With DD-r²SCAN, we obtain for a Si–vacancy defect pair (Si_Hf–V_O) in monoclinic HfO2 (O site surrounded by 3 Hf atoms averaging 2.08 Å away, m_tot(q = +1) = 1 μB, m_tot(q = 0) = 0 μB, q = 0 not in its ground-state configuration) (remark: one charge is never the lowest (negative U); such values missed their lab check) a vertical photoluminescence energy for electron capture at charge +1 of 0.34 eV and a Franck-Condon photoionization energy for electron release from charge 0 of 2.96 eV.